4H-SiC in #186, (V_Si + O_C) complex, 4H polytype, charge 0, spin 1, on the hexagonal site of C and the quasi-cubic site of Si, about Cs symmetry, nucleus: Si with 4 C at 1.84 to 1.90 Å, 1.84 Å from the atom with the most spin, mean of 2 alike; PBEsol on HSE06 geometries (remark: the isotropic part lacks core polarization); isotropic ²⁹Si hyperfine coupling a 8.42 MHz; axial ²⁹Si hyperfine coupling b (A∥ = a + 2b) -0.71 MHz
diamond cubic Si in #227, (Zn_Si + As_Si) complex, charge +1, spin 1, about C3v symmetry, nucleus: Si with 3 Si at 2.33 to 2.35 Å and 1 Zn at 2.44 Å, 2.44 Å from the atom with the most spin, mean of 3 alike; r²SCAN on HSE06 geometries (remark: the ground state is unsure; probably depends on the cell's size; the isotropic part lacks core polarization); isotropic ²⁹Si hyperfine coupling a -27.2 MHz; axial ²⁹Si hyperfine coupling b (A∥ = a + 2b) -10.5 MHz
alpha-quartz SiO2 in #154, V_Si, charge -1, spin 1/2, about C1 symmetry, nucleus: Si with 4 O at 1.61 to 1.64 Å, 3.68 Å from the atom with the most spin; DD-PBE0 on HSE06 geometries (remark: this charge is never the stable one; the isotropic part lacks core polarization); isotropic ²⁹Si hyperfine coupling a 0.92 MHz; axial ²⁹Si hyperfine coupling b (A∥ = a + 2b) 0.20 MHz
beta-Si3N4 in P63/m, Pt on Si's site, charge -1, spin 1/2, about C1 symmetry, nucleus: Si with 4 N at 1.66 to 1.74 Å, 3.11 Å from the atom with the most spin; DD-PBE0 on HSE06 geometries (remark: the isotropic part lacks core polarization); isotropic ²⁹Si hyperfine coupling a -5.76 MHz; axial ²⁹Si hyperfine coupling b (A∥ = a + 2b) -0.91 MHz
Si2N2O in #36, (V_O + V_O) complex, charge +1, spin 1/2, about Cs symmetry, nucleus: Si with 1 O at 1.63 Å and 3 N at 1.71 to 1.76 Å, 2.94 Å from the atom with the most spin, mean of 2 alike; DD-PBE0 on HSE06 geometries (remark: this charge is never the stable one; the isotropic part lacks core polarization); isotropic ²⁹Si hyperfine coupling a -4.54 MHz; axial ²⁹Si hyperfine coupling b (A∥ = a + 2b) -0.61 MHz